DFT results

SnMg4Sb (P4/mmm), (101) surface, 7.8 Å film; BEEF-vdW (remark: doubtful: it includes the strain energy of another functional's geometry); specific surface energy 0.39 J m-2